DFT results

## β-Ga2O3 in C2/m, Re on Ga's site, charge +1, spin 3/2, on the Ga site with 6 O at a mean 2.00 Å, about Cs symmetry, nucleus: Ga with 6 O at 1.91 to 2.14 Å, 3.15 Å from the atom with the most spin, mean of 2 alike
DD-PBE0 on HSE06 geometries results
⁶⁹Ga quadrupole coupling constant: 12.0 MHz
spin density integrated over the atom's Voronoi cell: 0.007 electrons

## alpha-GaN, Mn–Li complex (Mn_Ga–Li_i), charge +1, spin 2, about C1 symmetry, nucleus: Ga with 4 N at 1.89 to 2.01 Å and 1 Li at 2.33 Å, 3.4 Å from the atom with the most spin
PBEsol on HSE06 geometries results
⁶⁹Ga quadrupole coupling constant: -23.1 MHz
spin density integrated over the atom's Voronoi cell: 0.012 electrons